Calculated properties

The reaction O-Ta(OEt)4* + H2O → O-Ta(OH)(OEt)3* + EtOH (co-reactant's ligand exchange; following O-H* + Ta(OEt)5 → O-Ta(OEt)4* + EtOH; the grafted Ta is bonded to one O and one OH of the surface) on low-cristobalite SiO₂(101) carrying 4.9 single (Q³) SiOH groups per 100 Å² (A_cell = 1.63 nm²) was studied in r2SCAN+rVV10 (remark: so low a frequency is only rough), where its lower bound on the magnitude of the TS imaginary frequency equals 73 cm⁻¹.